ScSe2 (C2/m, monoclinic), (001) surface plane, 5.2 Å thick
functional: LDA
E_vac − E_CBM: 4.43 eV

GaPtSi (P4/nmm, tetragonal), neutral Si-site vacancy, supercell of 24 atoms
functional: HSE06
DOS near EF (about ±0.4 eV): 0.328 states/eV per atom

CaBiO2Cl (P21/m), (010) surface, 4.1 Å film
functional: HSE06
calculated Eg: 4.27 eV

Hf3Si (I4/mmm), neutral Hf vacancy (site 1 of 2), 36-atom cell, Hf-rich
functional: r²SCAN
energy of formation: 1.75 eV